Calculated properties

r2SCAN on r2SCAN+rVV10 geometries predicts that a surface Mo atom (bonded to 10 Mo, and to 2 Si of the adsorbate; 0.1 Å above the adsorbate-free surface's top heavy atom) beside intact adsorbed Si2H6 on clean Mo(110) (adsorbed at an areal density of 0.89/nm²) (remark: partly dissociated, with a bond stretched by over 18%; at best metastable, as a reacted form is lower) has a ground-state Bader charge of Mo of 0.12 e and a q_Bader(Mo) with the core hole (hole charge included) of -0.39 e.
r2SCAN meta-GGA predicts that a Mo(Si) center in orthorhombic NiSi [Pnma, #62] has a Bader charge on Mo of 0.73 e, a local magnetic moment on Mo of 0.9 μB, a relaxation volume of 4.3 Å3, a minimum Mo-Ni distance of 2.39 Å and a minimum Mo-Si distance of 2.64 Å.